Simulation summary

crystal & space group & case & functional & remark & work function [eV] \\
\hline
Ga2Ni4La2Ca & #12 & (010)-oriented surface, 4.1 Å thick layer & PBEsol & - & 2.74 \\
Mn2PtNi9 & P-3m1 & (0001) surface, 12.3 Å film & r2SCAN & - & 5.05 \\
Pt3Se4Te2 & - & In substituting for Pt (next to 3 Se and 3 Te) in a sheet, 1 in 9 & TM & doubtful & 5.03 \\
TaSn2S6 & C2/m & sheet, 2 layers & r2SCAN & - & 5.55 \\
Ir3Ni & P4/mmm & (110) surface, 7.6 Å film & HSE06 & - & 5.53 \\
Ni5Co6Fe & #71 & (001)-oriented surface, 5.2 Å thick layer & PBEsol & - & 4.82 \\
RuTa2 & #123 & (110)-oriented surface, 6.7 Å thick layer & LDA & - & 4.77 \\
InCuAg3 & #62 & (100)-oriented surface, 3.5 Å thick layer & PBEsol & - & 4.30 \\
Zr4CSb2As & #164 & (11-20)-oriented surface, 9.0 Å thick layer & PBEsol & - & 3.98 \\
Ga5Mg & #12 & (110)-oriented surface, 14.7 Å thick layer & LDA & - & 4.37 \\
Cu4Ni2Y & - & thin film exposing the (101) face, roughly 8 angstroms thick, using the ordered phase's crystallographic axes, outermost copper atoms replaced by gold & rev-vdW-DF2 & - & 5.14 \\
AlZnAgSc & #216 & (110)-oriented surface, 4.5 Å thick layer & r2SCAN & - & 4.17 \\
Ni4La3Si2 & #12 & (010)-oriented surface, 4.0 Å thick layer & PBEsol & - & 2.96 \\
ZrCl & #164 & 2D slab, layer count 3 & r2SCAN+D3(BJ) & - & 4.50 \\
InAg3Ba & - & thin film exposing the (100) face, thickness of about 8 Å, with substitution of the outermost Ag by Au & r2SCAN & - & 3.57 \\
Sn3NbS8 & - & Ta-on-Nb substitution (Ta_Nb) in a sheet, 1 out of 4 & HSE12 & doubtful: this k-mesh is coarse for a metal & 5.76 \\
ZrB12 & #225 & (001)-oriented surface, 7.4 Å thick layer & PBEsol & - & 5.46 \\
VMo6 & R-3m & (10-11) surface, 7.5 Å film & HSE12s & - & 4.04 \\
Mo5W4Ta & #123 & (101)-oriented surface, 12.4 Å thick layer & HSE06 & - & 3.89 \\
NiRu4Y5 & #123 & (110)-oriented surface, 7.1 Å thick layer & OFR2 & - & 3.78 \\
AlCo2Mn & #225 & (110)-oriented surface, 6.0 Å thick layer & r2SCAN & doubtful & 4.70 \\
RhLaMgGe2 & #119 & (100)-oriented surface, 8.3 Å thick layer & HSEsol & - & 3.34 \\
WTaS4 & #59 & 2D slab, 1L & r2SCAN+D3(BJ) & - & 6.00 \\
Pt4Ni3Sn & I4/mmm & (100) surface, 3.9 Å film & r2SCAN & doubtful & 4.94 \\